Computed values

CsYIn2BrCl5 in P1, No. 1 by hybrid DFT (HSE06) => mean electron effective mass 0.98 electron masses